compound  case  functional  remark  mean ICOHP of the intact back bonds to Mo, O before the modification (surface Mo bonded to 1 Cl of the added atoms) [eV]  mean ICOHP of the intact back bonds to Mo, O after the modification (surface Mo bonded to 1 Cl of the added atoms) [eV]
O-precovered Mo(110) (θ_O = 0.5 ML, 2×1, threefold hollows) after Cl adsorption to a coverage of 3.6 nm⁻²  1.12 nm² cell  r2SCAN+rVV10  a rebuilt layer, which a real surface needn't reach; from a provisional projection  -2.30  -2.21